crystal; case; functional; remark; result
vapor-phase ligand metathesis of NbF5 with AlH3 giving NbHF4 and AlH2F; -; CCSD(T)//ωB97X-D3(BJ); not checked against measurements; reaction enthalpy ΔHr (298 K) -31.4 kJ mol⁻¹
gas-phase reaction SnH3(hmds) → SnH2 + SiMe3(NHSiMe3); hmds: bis(trimethylsilyl)amido; ωB97M(2)//PBE0-D3(BJ); not checked against measurements; ΔrH(298 K) 87.5 kJ mol⁻¹
the gas-phase reaction CH2C(NH2)NH2 → CHCNH2 + NH3; -; RPBE//PBE0-D3(BJ); not checked against measurements; heat of reaction, ΔH, at 298 K 144.0 kJ mol⁻¹
the gas-phase reaction Hf(NEt2)4 + HF → HfF(NEt2)3 + HNEt2; -; PBE0-D3(BJ); not checked against measurements; "ΔrH(298 K) -123.7 kJ mol⁻¹; reaction entropy at 298 K and 1 bar 29 J/(mol K)"
the gas-phase reaction SiH2Cl2 → SiH2Cl + Cl; -; PBE0-D3(BJ); not checked against measurements; "heat of reaction, ΔH, at 298 K 451.0 kJ mol⁻¹; reaction entropy at 298 K and 1 bar 140 J/(mol K)"
the gas-phase reaction BCl2(NHMe) → BHCl2 + HN=CH2; -; CCSD(T)//PBE0-D3(BJ); not checked against measurements; ΔrH(298 K) 235.8 kJ mol⁻¹
gas-phase oxidative-addition pathway from RuH2(PF3)3 + H2 to RuH4(PF3)3; -; r2SCAN-D4//ωB97X-D3(BJ); "the same calculation in ωB97M-V missed its lab check on transition metals' reaction enthalpies; a species has a lower, rearranged form"; reaction enthalpy ΔHr (298 K) -68.1 kJ mol⁻¹
the gas-phase insertion BCl3 + SiCl2 → BCl2SiCl3; -; PBE0-D3(BJ)//ωB97X-D3(BJ); -; reaction enthalpy ΔHr (298 K) -154.7 kJ mol⁻¹
gas-phase reaction Te(OMe)2 + NH3 → Te(NH2)(OMe) + MeOH; -; r2SCAN-D4//PBE0-D3(BJ); not checked against measurements; ΔrH(298 K) 8.6 kJ mol⁻¹
homogeneous gas reaction MoO2Cl2 + HCHO → Mo(HCOO)(OH)Cl2 (addition route); -; ωB97M-V//ωB97X-D3(BJ); not checked against measurements; "reaction enthalpy ΔHr (298 K) -68.9 kJ mol⁻¹; Gibbs free energy of reaction at 100 °C and 1 bar -16.2 kJ mol⁻¹; Gibbs free energy of reaction at 200 °C and 1 bar -1.8 kJ mol⁻¹; Gibbs free energy of reaction at 300 °C and 1 bar 12.3 kJ mol⁻¹; Gibbs free energy of reaction at 400 °C and 1 bar 26.3 kJ mol⁻¹"
gas-phase reaction La(iPr-fmd)3 + HF → LaF(iPr-fmd)2 + HiPr-fmd; iPr-fmd: N,N'-diisopropylformamidinato; ωB97M-V//PBE0-D3(BJ); not checked against measurements; "ΔrH(298 K) -36.4 kJ mol⁻¹; reaction free energy at 298 K and 1 bar -57 kJ mol⁻¹; reaction free energy at 500 K and 1 bar -74 kJ mol⁻¹; reaction free energy at 700 K and 1 bar -91 kJ mol⁻¹"
the gas-phase silylation HfF4 + SiH4 → Hf(SiH3)F3 + HF; -; PBE0-D3(BJ)//ωB97X-D3(BJ); not checked against measurements; reaction enthalpy ΔHr (298 K) 205.6 kJ mol⁻¹